Calculated properties

r²SCAN gives the (310) surface of LiMn3O6 (C2/c) (remark: may be polar) a surface energy γ of 1.06 J m-2. r²SCAN predicts that Ca2TiO4 (P4122) has a shear modulus of 42 GPa and a modulus of elasticity in tension of 113 GPa.